Calculated properties

| Crystal | System | Functional | Remark | Result |
|---|---|---|---|---|
| Hf in hcp Ru at the symmetric tilt grain boundary with boundary plane (112̄2) and rotation axis [11̄00] | areal solute density 1/0.95 nm⁻² | DFT (r2SCAN) | not checked against measurements; the host has moments that may be an artifact | surface segregation energy from a substitutional site in bulk Ru, solute at its most stable site on either fracture surface (negative if bound) -1.11 eV |
| interfacial S at coincident Ru(0001)/low-quartz SiO₂(0001) (O-terminated) | one impurity atom per 0.82 nm², near-coincidence match of 13:4 surface cells, in-plane rotation 13.9°, misfit accommodated by straining SiO₂ -0.9% and -0.9% | DFT (r2SCAN) | not checked against measurements; an idealized interface, with no sites tried inside the SiO2; the fracture surfaces are metastable; the bare oxygen-rich face may have a lower form | free-surface segregation energy of a solute from a substitutional site in bulk Ru to the Ru fracture surface (negative if bound) -4.79 eV |